First-principles data

With r²SCAN+rVV10, we obtain for HF adsorbed on amorphous SiO2 with 4.1 OH per nm² (coverage 0.69 per nm², intact) (remark: this method missed its lab check; one small patch, and a learned potential made the glass; the surface is metastable, as it has a lower form) an energy of adsorption, negative when adsorption is favorable of -0.73 eV.